Computed values

Calculations on a film, in (110) orientation, of Hf5 In3 (t_film ≈ 11 Å, surface ∥ parent {100}_cubic) with DFT (PBEsol) yield a D(E) averaged from about 0.2 eV below to about 0.2 eV above E_F of 1.026 states/eV per atom.
Calculations on the (100) surface of CaMg2Cu2 (space group I4/mmm) (8.3 Å film) with r²SCAN+D3(BJ)-ATM (remark: doubtful) yield a D(E) averaged from about 0.2 eV below to about 0.2 eV above E_F of 0.499 states/eV per atom.
Calculations on C2 Ta1 Zr1 (space group C2/m) with BLYP yield a D(E) averaged from about 0.2 eV below to about 0.2 eV above E_F of 0.277 states/eV per atom.
Calculations on B2 Ir1 La2 N2 Rh1 (space group P-4m2) with optB88-vdW yield a D(E) averaged from about 0.2 eV below to about 0.2 eV above E_F of 0.207 states/eV per atom.
With v2-sregTM, we obtain for Ni1 Ru1 Y2 (space group P4/mmm) (remark: doubtful) a D(E) averaged from about 0.2 eV below to about 0.2 eV above E_F of 0.468 states/eV per atom and a mean carrier speed at the Fermi energy of 4.243 10⁵ m/s.
With rev-vdW-DF2, we obtain for the (0 1 0) surface of As1 Au1 Te1 (space group P-1) (10.7 Å thin film) a D(E) averaged from about 0.2 eV below to about 0.2 eV above E_F of 0.328 states/eV per atom.
With DFT (PBEsol), we obtain for the (10-10) surface of Au3 Ca2 Zn6 (space group P-62m) (6.6 Å thin film) (remark: doubtful) a D(E) averaged from about 0.2 eV below to about 0.2 eV above E_F of 0.414 states/eV per atom.
With PBEsol+SOC, we obtain for the (1 1 0) surface of Co1 Fe1 (space group Pm-3m) (4.0 Å thin film) a D(E) averaged from about 0.2 eV below to about 0.2 eV above E_F of 0.799 states/eV per atom, a largest atomic spin magnetic moment of 2.794 μ_B and a largest orbital moment magnitude on any atom of 0.086 μ_B.
Calculations on the (10-10) surface of Ga1 Hf1 Ru1 (space group P-62m) (12.1 Å thin film) with r2SCAN meta-GGA yield a D(E) averaged from about 0.2 eV below to about 0.2 eV above E_F of 0.550 states/eV per atom.
With v2-sregTM, we obtain for a film, in (110) orientation, of Ca1 Nb1 Rh2 (film thickness ~9 Å, plane indexed on the ordered lattice, Sr replacing the outermost Ca atoms) a D(E) averaged from about 0.2 eV below to about 0.2 eV above E_F of 0.790 states/eV per atom.
Calculations on Co1 Ni1 Te4 (space group C2/m) with AM05 yield a D(E) averaged from about 0.2 eV below to about 0.2 eV above E_F of 0.483 states/eV per atom.
With DFT-LDA, we obtain for the (11-20) surface of Rh3Cu (space group R-3m) (4.0 Å film) a D(E) averaged from about 0.2 eV below to about 0.2 eV above E_F of 1.915 states/eV per atom.